Within HSE06-D3(BJ)//r2SCAN+rVV10 with a ωB97M-V cluster correction, the reaction O-SiH(NMe2)(OH)* + H2O → O-SiH(OH)2* + HNMe2 (co-reactant's ligand exchange; following O-H* + SiH(NMe2)3 → O-SiH(NMe2)2* + HNMe2 and then O-SiH(NMe2)2* + H2O → O-SiH(NMe2)(OH)* + HNMe2; the grafted Si is bonded to one O of the surface) on α-cristobalite SiO2(101) with 4.9 single silanols per nm² (1.63 nm² cell) (remark: not checked against measurements) is found to have an adsorption energy before reaction (negative if bound) of -0.85 eV and a reaction energy (from the separated reactants to the separated products) of 0.00 eV.

The etch step (*Ge)2(*GeI)GeI + HI(g) → (*Ge)(*GeI)GeI2 + *GeH (HI breaking the Ge-Ge back bond) on Ge(100)-(2×1):I with one I per dimer atom (1.28 nm² cell) was studied in rev-vdW-DF2//r2SCAN+rVV10 (remark: not checked against measurements), where its adsorption energy before reaction (negative if bound) equals -0.22 eV, its reaction energy (from the separated reactants to the product) equals 0.80 eV and its reaction energy (from the separated reactants to the product, at the best site found) equals 0.64 eV.

Within HSE06-D3(BJ)//r2SCAN+rVV10, the etch step (*N)2(*NH)SiH + HF(g) → (*N)2(*NH)SiF + H2(g) (HF replacing H) on NH<sub>2</sub>/NH-terminated β-Si<sub>3</sub>N<sub>4</sub>(0001) (6.0 NH<sub>2</sub>/nm², 6.0 NH/nm²) (1.50 nm² cell) (remark: not checked against measurements) is found to have an adsorption energy before reaction (negative if bound) of -0.73 eV.

The etch step I2(g) → I (on the site's neighbour I) + I (on the site's neighbour Si), with the surface's Si-Si (the named bond) parted (the first reaction of I2 near the Si-Si chain bond of (*Si)(*SiH)SiI2; once the site has reacted with 1 HI) on H-Si(110) surface with each top Si atom singly terminated (1.25 nm² cell) was studied in rev-vdW-DF2//r2SCAN+rVV10 (remark: not checked against measurements), where its adsorption energy before reaction (negative if bound) equals -0.69 eV and its reaction energy (from the separated reactants to the product) equals -0.12 eV.

The reaction O-H* + Ir(acac)3 → O-Ir(acac)2* + Hacac (first ligand exchange) on hydroxylated α-Al<sub>2</sub>O<sub>3</sub> substrate, (0001) face, bridging OH site density 15.3 nm⁻² (1.37 nm² cell) was studied in rev-vdW-DF2//r2SCAN+rVV10 (remark: not checked against measurements; a bond of the adsorbed molecule has already changed; a structure isn't fully relaxed), where its adsorption energy before reaction (negative if bound) equals -0.75 eV.